Computed values

crystal; case; theory; remark; reaction energy of the ligand's uptake [eV]
fluorinated α-Al2O3(0001), with 15.3 F per nm²; reaction Al(OH)2* + F* + H2O(g) → Al(OH)3* + HF(g) at a top Al atom (originally bonded to 3 O and 3 F), 1.37 nm² cell; ωB97M-V//r2SCAN+rVV10; not checked against measurements; 0.29